DFT results

BaSm2Se4 (Pnma) by r²SCAN+rVV10 (remark: 4f levels left out) => E above hull 0.0 meV per atom, mass per unit volume 6.01 g/cm³; vs observed: density 6.02 g/cm³ (CaFe2O4 type, X-ray density)
GeLa$_4$SbSe$_2$ (P2/m, no. 10) by r²SCAN+rVV10 => imaginary dielectric function ε$_2$ (interband only) at 3 eV 7.6, imaginary dielectric function ε$_2$ (interband only) at 5 eV 8.1
MgPdRhTi (F$\bar{4}$3m, no. 216) by r²SCAN => closest Mg–Pd contact distance 2.69 Å, closest Mg–Rh contact distance 2.69 Å, closest Ti–Rh contact distance 2.69 Å
CsCoF6 (C2/m) by r²SCAN+U shifted to the HSE06 gap => zero-frequency electronic refractive index 1.73, ion-clamped dielectric constant 2.98, real part of the complex refractive index at 589 nm 1.80, birefringence Δn at long wavelengths 0.021, birefringence at 589 nm 0.025, Abbe coefficient 11
NbTi$_3$ (Pmmn, no. 59) by r²SCAN => CIELAB lightness L* 81, color coordinate a* 0.00, CIE 1976 b* coordinate 2, C* value in CIELAB color space 2
Ag$_2$CrGaO$_4$ (P$\bar{3}$m1, no. 164) by r²SCAN+U shifted to the HSE06 gap => calculated energy difference ΔE (absorption onset minus band gap) 0.59 eV, E$_{onset}$ (direct absorption, α = 10/μm) 4.00 eV, direct-transition absorption coefficient α(589 nm) 0.00 per μm, ideal PCE at 0.5 μm absorber thickness (direct transitions only) 3.6 %
NbPd$_2$Ti (P4/mmm, no. 123) by r²SCAN => elastic stiffness C11 318 GPa, elastic stiffness C12 92.5 GPa, elastic stiffness C13 141 GPa, elastic stiffness C33 292 GPa, elastic stiffness C44 95.2 GPa, elastic stiffness C66 22.3 GPa
CrSi$_3$Ta$_4$ (I4/mcm, no. 140) by r²SCAN => formation energy per atom -0.56 eV atom⁻¹